First-principles data

Calculations on CdZnTe2 (R-3m) with PBEsol yield a density of 7.249 g/cm³, a mean distance to the nearest neighbour of 2.882 Å, a lattice constant a of 4.106 Å, a lattice constant c of 20.38 Å and a mean distance from the Cd site to its 6 nearest neighbours of 2.990 Å.